Li/1T-PtS2 monolayer with one upper-face S monovacancy (one Li atom, no substrate) (relaxed adsorption geometry, approach from above) was studied in r2SCAN+rVV10 (remark: this method missed its lab check), where its Δz from the sheet mid-plane (positive upward) equals 2.03 Å.

Within r2SCAN+rVV10, single Au atom on freestanding monolayer 1H-MoTe2 with an O_Te substitutional defect in the upper face (relaxed adsorption geometry, approach from above) (remark: this method missed its lab check) is found to have a Δz from the sheet mid-plane (positive upward) of 3.69 Å.

Within r2SCAN+rVV10, Ta/1T-PtS2 monolayer with one upper-face S monovacancy (one Ta atom, no substrate) (transition state for permeation through the layer) is found to have a Δz from the sheet mid-plane (positive upward) of -2.08 Å, a Bader effective charge of Ta, positive for electron loss of 1.50 e, a Hirshfeld spin moment of Ta of 1.36 μB, a M_tot of 5 μB, a minimum Ta–S separation of 2.26 Å and a minimum Ta–Pt separation of 2.84 Å.

single Fe atom on freestanding monolayer h-BN with one N vacancy (relaxed adsorption geometry, approach from above) was studied in r2SCAN+rVV10 (remark: this method missed its lab check), where its Δz from the sheet mid-plane (positive upward) equals 1.39 Å.

Pb single atom on defective free-standing 1H-WS2 monolayer with a four-atom vacancy (1 W + 3 neighbouring S) cut from the upper side (relaxed adsorption geometry, approach from above) was studied in r2SCAN+rVV10 (remark: this method missed its lab check), where its Δz from the sheet mid-plane (positive upward) equals 2.44 Å.

one Sc atom on free-standing monolayer 1H-MoSe2 with one Se vacancy in the upper face (where it lands from above) was studied in r2SCAN+rVV10 (remark: this method missed its lab check), where its Δz from the sheet mid-plane (positive upward) equals 2.05 Å.

single Cr atom on freestanding monolayer 1H-WS2 with an O_S substitutional defect in the upper face (relaxed adsorption geometry, approach from above) was studied in r2SCAN+rVV10 (remark: this method missed its lab check), where its Δz from the sheet mid-plane (positive upward) equals 2.94 Å.

Within rev-vdW-DF2, one Nb atom on free-standing monolayer 1H-NbS2 with one S vacancy in the upper face (where it lands from above) (remark: the same calculation in r2SCAN+rVV10 missed its lab check) is found to have a Δz from the sheet mid-plane (positive upward) of 2.04 Å.

Within r2SCAN+rVV10, single Li atom on freestanding InSe monolayer with one Se vacancy in the top Se layer (transition state for permeation through the layer) is found to have a Δz from the sheet mid-plane (positive upward) of 1.47 Å, a Bader effective charge of Li, positive for electron loss of 0.87 e, a Hirshfeld spin moment of Li of 0.01 μB, a M_tot of 1 μB, a minimum Li–Se separation of 2.50 Å and a minimum Li–In separation of 2.61 Å.

a single W adatom on suspended single-layer 1H-MoS2 containing one S vacancy in its upper face, at 2% biaxial tension (transition state for permeation through the layer) was studied in r2SCAN+rVV10, where its Δz from the sheet mid-plane (positive upward) equals -0.21 Å, its Bader effective charge of W, positive for electron loss equals 1.11 e, its Hirshfeld spin moment of W equals 0.05 μB, its M_tot equals 0 μB, its minimum W–S separation equals 2.36 Å and its minimum W–Mo separation equals 2.42 Å.

one Ne atom on free-standing monolayer h-BN with a ten-atom hole (two fused rings) whose 8 rim atoms each carry one H (transition state for passage through the defect, whose two faces differ after relaxation, one taken as the upper) was studied in r2SCAN+rVV10, where its height above the sheet's mid-plane equals 0.02 Å, its in-plane offset d_∥ relative to the defect center equals 0.25 Å, its Bader net charge Q_Ne equals -0.02 e, its smallest separation between the guest neon and any hydrogen atom of the host sheet equals 2.22 Å, its pore expansion (mean in-plane displacement of the nearest atoms away from the guest) equals 0.04 Å and its maximum displacement d_max of any atom in the sheet equals 0.62 Å.

Within r2SCAN+rVV10, one Ta atom on free-standing monolayer 1H-WSe2 with O in place of one Se of the upper face (where it lands from above) (remark: this method missed its lab check) is found to have a Δz from the sheet mid-plane (positive upward) of 2.04 Å.

single In atom on freestanding monolayer 1H-MoTe2 with an O_Te substitutional defect in the upper face (relaxed adsorption geometry, approach from above) was studied in r2SCAN+rVV10 (remark: this method missed its lab check), where its Δz from the sheet mid-plane (positive upward) equals 3.31 Å.

one Rh atom on free-standing monolayer h-BN with a Stone-Wales defect (where it lands from below) was studied in r2SCAN+rVV10 (remark: this method missed its lab check; the atom heals the defect), where its Δz from the sheet mid-plane (positive upward) equals -2.14 Å.

one V atom on free-standing monolayer 1T-ZrS2 with one S vacancy in the upper face (where it lands from below) was studied in r2SCAN+rVV10 (remark: this method missed its lab check), where its Δz from the sheet mid-plane (positive upward) equals -1.89 Å.

Cr/1T-SnS2 monolayer with one upper-face S monovacancy (one Cr atom, no substrate) (at its most stable site) was studied in r2SCAN+rVV10 (remark: a lower state that displaces an atom of the sheet isn't counted), where its Δz from the sheet mid-plane (positive upward) equals -1.09 Å, its Bader effective charge of Cr, positive for electron loss equals 1.02 e, its Hirshfeld spin moment of Cr equals 2.30 μB, its M_tot equals 2 μB, its minimum Cr–S separation equals 2.29 Å and its minimum Cr–Sn separation equals 2.60 Å.

Within r2SCAN+rVV10, Fe single atom + V_S(top) in free-standing 1H-WS2 monolayer (adatom site after deposition from below) (remark: this method missed its lab check) is found to have a Δz from the sheet mid-plane (positive upward) of -2.81 Å.

Ga adatom on a free-standing h-BN monolayer with a 21.8° 5-7 grain boundary with B-B bonds (adatom site after deposition from below) was studied in r2SCAN+rVV10 (remark: this method missed its lab check), where its Δz from the sheet mid-plane (positive upward) equals -2.11 Å.

Within r2SCAN+rVV10, one Al atom on free-standing monolayer 1H-MoSe2 with O in place of one Se of the upper face (where it lands from below) (remark: this method missed its lab check) is found to have a Δz from the sheet mid-plane (positive upward) of -3.45 Å.

Within r2SCAN+rVV10, Mo single atom + V_S(top) in free-standing 1H-MoS2 monolayer (adatom site after deposition from below) (remark: this method missed its lab check) is found to have a Δz from the sheet mid-plane (positive upward) of -2.97 Å.

Within r2SCAN+rVV10, single Cu atom on freestanding monolayer 1H-MoTe2 with an O_Te substitutional defect in the upper face (transition state for permeation through the layer) is found to have a Δz from the sheet mid-plane (positive upward) of 0.16 Å, a Bader effective charge of Cu, positive for electron loss of -0.07 e, a Hirshfeld spin moment of Cu of 0.10 μB, a M_tot of 1 μB, a minimum Cu–Mo separation of 2.36 Å and a minimum Cu–Te separation of 2.54 Å.

K single atom + V_Se(top) in free-standing 1H-MoSe2 monolayer (relaxed adsorption geometry, approach from above) was studied in r2SCAN+rVV10 (remark: this method missed its lab check), where its Δz from the sheet mid-plane (positive upward) equals 3.28 Å.

Within r2SCAN+rVV10, Co adatom on a free-standing h-BN monolayer with a 21.8° 5-7 grain boundary with N-N bonds (adatom site after deposition from below) (remark: this method missed its lab check) is found to have a Δz from the sheet mid-plane (positive upward) of -1.79 Å.

Within r2SCAN+rVV10, single Co atom on freestanding GaS monolayer with one S vacancy in the top S layer (adatom site after deposition from below) (remark: this method missed its lab check) is found to have a Δz from the sheet mid-plane (positive upward) of -3.19 Å.

Within r2SCAN+rVV10, one Mn atom on a free-standing 1H-WSe2 sheet with an isolated W vacancy (transition state for permeation through the layer) is found to have a Δz from the sheet mid-plane (positive upward) of 0.06 Å, a Bader effective charge of Mn, positive for electron loss of 0.97 e, a Hirshfeld spin moment of Mn of 2.71 μB, a M_tot of 1 μB, a minimum Mn–Se separation of 2.42 Å and a deformation energy of the sheet of 0.23 eV.

Within r2SCAN+rVV10, one Ta atom on free-standing monolayer GaSe with one Se vacancy in the upper face (where it lands from above) (remark: this method missed its lab check; the atom pulls one of the sheet's from its place) is found to have a Δz from the sheet mid-plane (positive upward) of 2.69 Å.

Nb single atom on defective free-standing 1H-WS2 monolayer with a four-atom vacancy (1 W + 3 neighbouring S) cut from the upper side (transition state for permeation through the layer) was studied in r2SCAN+rVV10, where its Δz from the sheet mid-plane (positive upward) equals 0.30 Å, its Bader effective charge of Nb, positive for electron loss equals 1.30 e, its Hirshfeld spin moment of Nb equals 0.11 μB, its M_tot equals 1 μB, its minimum Nb–S separation equals 2.43 Å and its minimum Nb–W separation equals 2.71 Å.

Re adatom on a free-standing h-BN monolayer with a 21.8° 5-7 grain boundary with B-B bonds (adatom site after deposition from below) was studied in r2SCAN+rVV10 (remark: this method missed its lab check), where its Δz from the sheet mid-plane (positive upward) equals -1.32 Å.

Bi single atom on defective free-standing 1H-MoS2 monolayer with a four-atom vacancy (1 Mo + 3 neighbouring S) cut from the upper side (transition state for permeation through the layer) was studied in r2SCAN+rVV10, where its Δz from the sheet mid-plane (positive upward) equals -1.08 Å, its Bader effective charge of Bi, positive for electron loss equals 0.69 e, its Hirshfeld spin moment of Bi equals 0.10 μB, its M_tot equals 1 μB, its minimum Bi–S separation equals 2.54 Å and its minimum Bi–Mo separation equals 2.80 Å.

Within r2SCAN+rVV10, Bi/1T-SnS2 monolayer with one upper-face S monovacancy (one Bi atom, no substrate) (relaxed adsorption geometry, approach from above) (remark: this method missed its lab check) is found to have a Δz from the sheet mid-plane (positive upward) of 2.14 Å.

Within rev-vdW-DF2, Zr single atom + V_S(top) in free-standing 1H-NbS2 monolayer (relaxed adsorption geometry, approach from above) (remark: the same calculation in r2SCAN+rVV10 missed its lab check) is found to have a Δz from the sheet mid-plane (positive upward) of 2.23 Å.

Within r2SCAN+rVV10, Ti/1T-TiS2 monolayer with one upper-face S monovacancy (one Ti atom, no substrate) (transition state for permeation through the layer) is found to have a Δz from the sheet mid-plane (positive upward) of -1.41 Å, a Bader effective charge of Ti, positive for electron loss of 1.47 e, a Hirshfeld spin moment of Ti of 1.13 μB, a M_tot of 4.03 μB, a minimum Ti–S separation of 2.24 Å and a closest Ti-Ti contact of 2.66 Å.